Computed values

r²SCAN predicts that Mo3Cr [Cmmm] has an E_f of 0.08 eV atom⁻¹. r2SCAN+rVV10 gives Cs3PaSe3 [C2/m] an E_f of -1.37 eV atom⁻¹. r²SCAN gives Y₃RuAl₃Si₂ [P6̄2m, hexagonal] an E_f of -0.81 eV atom⁻¹. r²SCAN predicts that Ba₂Sn [Fm3̄m, cubic] has an E_f of -0.72 eV atom⁻¹. r2SCAN+rVV10 gives RbHoCdBr₆ [P3̄1c, trigonal] an E_f of -1.74 eV atom⁻¹. r²SCAN gives LaScGe [I4/mmm, tetragonal] an E_f of -0.83 eV atom⁻¹. r²SCAN predicts that Co₂MoSi [P4/mmm, tetragonal] has an E_f of -0.21 eV atom⁻¹. r2SCAN+U predicts that Rb₂UIBr₅ [Cm, monoclinic] has an E_f of -1.78 eV atom⁻¹. r²SCAN predicts that La₂NiIrZn₄ [Amm2, orthorhombic] has an E_f of -0.48 eV atom⁻¹. r2SCAN+rVV10 gives K₂RuONI₅ [Pnma, orthorhombic] an E_f of -0.84 eV atom⁻¹. r²SCAN gives LiScGa2Cl6 [P21/c] an E_f of -1.68 eV atom⁻¹. r²SCAN predicts that CaZnPF [P4/nmm] has an E_f of -2.08 eV atom⁻¹. r2SCAN+rVV10 gives Li₂PaPuCl₈ [P1̄, triclinic] an E_f of -2.21 eV atom⁻¹. r²SCAN gives Li₆Bi₂O₇ [P2₁/c, monoclinic] an E_f of -1.69 eV atom⁻¹. r²SCAN gives Ti₄NiRh₃ [P4/mmm, tetragonal] an E_f of -0.68 eV atom⁻¹. r2SCAN+rVV10 predicts that C7H7NO2S [P21/c] has an E_f of -0.05 eV atom⁻¹. r²SCAN predicts that Ca₃Cu₄Ga₂ [C2/m, monoclinic] has an E_f of -0.24 eV atom⁻¹. r²SCAN gives HfRhPtIn [I4̄m2, tetragonal] an E_f of -0.87 eV atom⁻¹. r²SCAN gives La₂Pd₅Sn [I4mm, tetragonal] an E_f of -0.79 eV atom⁻¹. r²SCAN gives Sc8GeAs3Te4 [R-3m] an E_f of -1.44 eV atom⁻¹. r²SCAN predicts that La3CoRh [P21/m] has an E_f of -0.31 eV atom⁻¹. r²SCAN gives 2-MnP₄ an E_f of -0.34 eV atom⁻¹. r²SCAN predicts that SrSc₂Pt₉ [R3̄m, rhombohedral] has an E_f of -0.82 eV atom⁻¹. r²SCAN predicts that MnFeSi₂ [P2₁, monoclinic] has an E_f of -0.29 eV atom⁻¹.